DFT results

GGA-PBEsol predicts that Co substituting for Al at the Σ5 (310)[001] symmetric tilt grain boundary in CsCl-type NiAl (one solute atom per 0.78 nm²) (remark: not checked against measurements) has a segregation energy from a substitutional site in bulk NiAl (negative if bound) (most stable site) of -0.42 eV.